Calculations on GaCl3 adsorbed on a full inhibitor layer of aniline (bound by aniline + OH* → C6H6N* + H2O; 4.2 per nm²), less one molecule per cell, on a-HfO2 with an OH site density of 6.7 sites/nm² (1.19 nm² cell, gas at 10 Pa) with transition-state theory on ωB97M-V//r²SCAN+rVV10 (remark: not checked against measurements; one patch of a glass that a learned potential made; with estimated vibrations) yield a log10 of the equilibrium fractional coverage of the molecular (non-dissociated) precursor state at 250 °C, ignoring its reactions of -2.4. With transition-state theory on optB88-vdW//r²SCAN+rVV10, we obtain for the reaction [C2H5O]* + Ru(chd)(CO)3 → [C2H5O]Ru(chd)(CO)2* + CO (Ru(chd)(CO)3 = tricarbonyl(1,3-cyclohexadiene)ruthenium) at a full inhibitor layer of ethanol (bound by EtOH → C2H5O* + ½ H2; 6.7 per nm²) on bare TiN(100) surface (1.78 nm² cell, gas at 10 Pa) (remark: not checked against measurements; from a constrained structure, not a true saddle; its electronic state is in doubt; with estimated vibrations) a log10 of the first-order rate constant for reaction of the adsorbed species, in s⁻¹, at 250 °C of -42.1. Calculations on the reaction Ru(tmm)(CO)3 → Ru(tmm)(CO)2* + CO (Ru(tmm)(CO)3 = tricarbonyl(trimethylenemethane)ruthenium) at a full inhibitor layer of phenol (bound by phenol + OH* → C6H5O* + H2O; 4.1 per nm²), less one molecule per cell, on a-SiO2 with an OH site density of 4.1 sites/nm² (1.45 nm² cell) with r²SCAN+rVV10 (remark: not checked against measurements; from a constrained structure, not a true saddle; one patch of a glass that a learned potential made; the constraint may raise the top; the slab has a lower form) yield an energy of the transition state with respect to the separated reactants of 2.17 eV, an activation barrier relative to the adsorbed state of 2.80 eV and a shift of the transition-state energy by the inhibitor, inhibited less uninhibited surface, each at its best site of 1.13 eV. Calculations on the reaction Hf(MeCp)2Me(OMe) → Hf(MeCp)2(OMe)* + Me* (Hf(MeCp)2Me(OMe) = methoxo(methyl)bis(methylcyclopentadienyl)hafnium) at a full inhibitor layer of aniline (bound by aniline → C6H6N* + ½ H2; 2.7 per nm²), less one molecule per cell, on W (110), bare (1.48 nm² cell) with r²SCAN+rVV10 (remark: not checked against measurements; a product has no bond to the surface, and might desorb) yield an energy of the adsorbed products relative to the separated reactants of -0.85 eV.